DFT results

* Cu2GePAs (space group P4mm): SCAN (remark: doubtful) mean density of states in a window of roughly ±0.2 eV centred on EF 0.345 states/eV per atom
* NiCoFe2 (space group P4/mmm), -0.75% biaxial strain parallel to (001): PBE volume 11.5 Å3/atom